Calculated properties

Formula	Case	Theory	Remark	Segregation energy at the most stable site, relative to the most stable site in bulk Cu (negative = bound) [eV]
H solute at the Σ9 (114)[11̄0] STGB in fcc Cu	boundary loaded with 0.92 solute atoms per nm²	RPBE	the same calculation in r2SCAN missed its lab check; a lower structure may exist	-0.08